DFT results

Crystal	Case	Theory	Remark	Projectile kinetic energy at 24 fs [eV]	Projectile kinetic energy at 30.2 fs [eV]	Projectile kinetic energy at 44.3 fs [eV]	Projectile kinetic energy at 56.2 fs [eV]	Projectile kinetic energy at 62 fs [eV]	Projectile kinetic energy at 73.5 fs [eV]
clean (110) surface of tungsten	one impact of a neutral 50 eV Ar atom, normally incident, aimed 0.87 Å from a top-layer W atom and 0.84 Å from one 2.1 Å deep, substrate temperature 0 K, depths relative to the highest substrate atom, negative above it	r²SCAN molecular dynamics	one trajectory, not a mean	16.76	22.80	22.32	25.92	26.20	26.29